Calculated properties

1. NNb2 (P-31m), Al in solid solution, rich limits from the elemental reference phases or the onset of spontaneous vacancy formation, neglecting secondary compound phases: r2SCAN (remark: this method missed its lab check) equilibrium activation energy for diffusion by the Nb vacancy mechanism, relative to its most stable site (Nb-rich limit) 5.90 eV, equilibrium Ea for Nb-vacancy-assisted diffusion from the ground-state site, N-rich 4.32 eV